Compound & Space group & System & Functional & Result \\
\hline
2H-germanium & - & +2% uniaxial strain along [1-100] & DFT (LDA) & energy relative to the unstrained cell 3.384 meV/atom; uniaxial stress, positive in tension 2.304 GPa \\
CuGaHg2Se4 & I-4 & - & DFT-r2SCAN & lattice constant a 5.928 Å; lattice constant c 11.55 Å; density 6.956 g/cm³; mean distance to the nearest neighbour 2.478 Å; mean distance from Se to its 4 nearest neighbours 2.552 Å \\
Li2MgSe4Sn & I-4 & - & DFT (LDA) & energy of formation -0.93 eV per atom \\
Ta3NbW2C3 & P3m1 & - & DFT-PBEsol & calculated band gap 0.00 eV \\